Calculated properties

Q: What does r2SCAN+U give for magnetite (Fe₃O₄) (remark: the highest polar mode's)?
A: The TO phonon frequency at Γ is 666 cm-1.

Q: What does rVV10 give for niningerite (MgS)?
A: The TO phonon frequency at Γ is 216 cm-1.
As measured, MgS (Fm-3m) has a zone-centre TO phonon of 251 cm⁻¹ (NaCl type).

Q: What does B3LYP give for calcite-type FeBO₃ [R-3c, No. 167] (remark: the highest polar mode's)?
A: The TO phonon frequency at Γ is 1195 cm-1.

Q: What does vdW-DF2 give for GaSb-I?
A: The TO phonon frequency at Γ is 182 cm-1.
As measured, it has a zone-centre TO phonon of 28.3 meV (zincblende, inelastic neutron scattering).

Task: estimate the PBEsol result for alpha-W₂LuKO₈ (remark: the highest polar mode's).
Answer: TO phonon frequency at Γ 908 cm-1

Task: estimate the PBE+D3 result for LiNiPO4 [Pnma] (remark: D3 may have made this false; the highest polar mode's).
Answer: TO phonon frequency at Γ 1082 cm-1

Q: What does r2SCAN+rVV10 give for KI [Fm-3m]?
A: The TO phonon frequency at Γ is 110 cm-1.
Measurements on it find a zone-centre TO phonon of 101 cm⁻¹ (cubic).

Q: What does r2SCAN+D3 give for cesium tin iodide (Cs₂SnI₆) [Fm-3m, No. 225] (remark: the highest polar mode's)?
A: The TO phonon frequency at Γ is 161 cm-1.

Task: estimate the r2SCANh result for zinc-blende CdTe [F-43m, No. 216].
Answer: TO phonon frequency at Γ 137 cm-1
When CdTe (F-43m) is measured, the zone-centre TO phonon is 141.1 cm⁻¹.

Task: estimate the revPBE result for pyrochlore Zr₂Nd₂O₇ (remark: the highest polar mode's).
Answer: TO phonon frequency at Γ 465 cm-1

Q: What does rev-vdW-DF2 give for rock-salt KBr [Fm-3m]?
A: The TO phonon frequency at Γ is 119 cm-1.
Experimentally, it has a zone-centre TO phonon of 114 cm⁻¹.

Task: estimate the r2SCAN result for double perovskite WMgBa₂O₆ (remark: the highest polar mode's).
Answer: TO phonon frequency at Γ 598 cm-1